{"formula": "bare bixbyite Y2O3(111) slab", "case": "etch step *YCl + HCl(g) → *YCl-Cl + H (on 1 O) (HCl splitting its H-Cl bond; once the site has reacted with 1 HCl), cell area 1.94 nm²", "xc": "HSE06-D3(BJ)//r2SCAN+rVV10", "theoretical gap between the highest occupied and lowest unoccupied levels of the thin slab before reaction, including surface states [eV]": 4.38, "E_HOMO − E_vac of the slab before reaction [eV]": -6.44, "pre-reaction lowest unoccupied energy level of the slab with respect to vacuum [eV]": -2.06, "theoretical bandgap of the thin slab with surface states in the adsorbed-product configuration [eV]": 4.40}
{"formula": "amorphous SiO2 surface bearing 4.1 OH per square nanometer", "case": "etch step (*O)3SiF + CF4(g) → (*O)2SiF2 + *OCF3 (CF4 breaking the Si-O back bond), at the Si atom initially bonded to one F (1.58 Å) and three O (1.60, 1.61, 1.63 Å), 1.63 Å bond cleaved, 1.45 nm² surface cell", "xc": "HSE06-D3(BJ)//r2SCAN+rVV10 with a CCSD(T) cluster correction", "remark": "r2SCAN+rVV10 missed its lab check on barriers; one patch of a glass that a learned potential made; one site of one small amorphous model; the reference surface relaxed to a lower form; the surface is metastable, as it has a lower form", "activation energy from the adsorbed state [eV]": 3.32, "TS energy relative to isolated reactants [eV]": 3.06, "backward activation energy Ea,b [eV]": 4.45, "overall activation barrier ΔE‡ (largest uphill difference between any state and a subsequent one) [eV]": 3.32}
{"formula": "reaction TiCl4* + SiI3* → TiCl3* + SiClI3* on the Si/Ti-terminated Ti5Si3(0001) surface", "xc": "optB88-vdW//rev-vdW-DF2", "remark": "the same calculation in rev-vdW-DF2 missed its lab check; the program warned about an electronic state; close to its periodic image, so may depend on the cell's size; a much lower path may exist; the path's real top is probably higher; only an estimate, as no saddle converged", "barrier height from the separately adsorbed reactants [eV]": 2.25}
{"formula": "gaseous Nb(SiMe3)F4", "case": "name: tetrafluoro(trimethylsilyl)niobium", "xc": "binary-encounter-Bethe (BEB) theory on G0W0 levels//ωB97X-D3(BJ)", "remark": "not checked against measurements", "total electron ionization cross section at 10 eV [Å²]": 0.0860, "total electron ionization cross section at 12 eV [Å²]": 0.487, "total electron ionization cross section at 15 eV [Å²]": 1.72, "total electron ionization cross section at 20 eV [Å²]": 6.14, "total electron ionization cross section at 30 eV [Å²]": 13.0, "total electron ionization cross section at 50 eV [Å²]": 19.0}